Simulation summary

Within r2SCAN+rVV10, a surface Al atom (bonded to 6 Al, and to F of the adsorbate; 0.3 Å above the adsorbate-free surface's top heavy atom; one of 2 alike) beside reacted WF6 (split into F5W (on Al) and F (on Al)) on pristine Al(111) (at a coverage of 0.91/nm²) (remark: other products may be lower) is found to have a smallest bonded Al–Al distance of 2.83 angstrom, a longest Al-Al bond distance of 2.87 angstrom and an interatomic distance of the Al-F bond (substrate to adsorbate) of 1.75 angstrom.